First-principles data

Formula	Case	Method	Remark	Quadrupole coupling C_Q of ¹¹⁵In [MHz]
amorphous InGaZnO₄ cooled from the melt at 3 K/ps	In atom (bonded to 5 O and 1 H; to 6 O without the defect; 2.37 Å from the defect) at interstitial H (charge -1; as H on metal; nearest metals Zn at 1.8 Å, In at 2.0 Å, In at 2.4 Å, Ga at 2.7 Å and Ga at 2.7 Å)	LAK on r²SCAN geometries	such values missed their lab check, which had only other elements; a learned potential made the glass; usually not the lowest form at this charge	241